compound, symmetry, case, functional, remark, ionization energy [eV], observed
Ta₂O₅, "Pmmn, orthorhombic", "(010) slab, 6.6 Å thick layer", GGA-PBEsol, -, 5.68, -
rock-salt AgCl, -, "(001) slab, 16.3 Å thick layer", r2SCAN+rVV10, -, 5.69, AgCl (Fm-3m): ionisation energy 6 eV (photoemission threshold)
HgCdTe₂, "R3m, rhombohedral", "(112̄0) slab, 9.4 Å thick layer", HSE, -, 5.60, -
TaRhO₄, "I4₁md, tetragonal", "(110) slab, 7.1 Å thick layer", LDA, -, 6.75, -
CuPt-ordered Ga₂PAs, -, "(112̄0) slab, 3.9 Å thick layer", LDA, -, 5.55, -
ZnMgO₂, "P3m1, trigonal", "(112̄0) slab, 8.2 Å thick layer", BLYP, -, 5.62, -
InScN₂, "Pmmn, orthorhombic", "(010) slab, 4.6 Å thick layer", rev-vdW-DF2, -, 4.35, -
Ge₃SSeTe, "Cm, monoclinic", "(010) slab, 7.9 Å thick layer", LDA, -, 5.05, -
BiSnSbS₄, -, two-dimensional crystal, GGA-PBEsol, doubtful, 5.85, -
tetragonal LaOBiS₂, -, "two-dimensional crystal, thickness of 2 layers", LDA, -, 5.39, -
Ga₂AlIn₃P₃As₃, "P31m, trigonal", "(101̄0) slab, 18.5 Å thick layer", GGA-PBE, -, 4.76, -
SnPbTe₂, "P4/mmm, tetragonal", "(110) slab, 12.7 Å thick layer", r²SCAN, -, 4.32, -